Compound	Symmetry	Functional	Mass per unit volume [g/cm³]	⟨dNN⟩ [angstrom]	Lattice constant a [angstrom]	b-axis length [angstrom]	Lattice parameter c [angstrom]	Lattice parameter β (conventional cell) [deg]
Nb2TiWS8	Cm	DFT-PBEsol	4.463	2.320	14.44	4.794	7.715	110.2